Calculated properties

tetragonal TaTiC2 (space group P4/mmm) | LDA (VWN) | average DOS within approximately ±0.2 eV of the Fermi level 0.299 states/eV per atom | ⟨vF⟩ 6.879 10⁵ m/s
MgCo2S4 (space group Fd-3m) | PBEsol | cell parameter a 9.665 Å | ρ_calc 3.979 g cm⁻³ | average distance from each atom to its closest neighbor 2.271 Å | mean bond length at the Mg site for 4-fold coordination 2.409 Å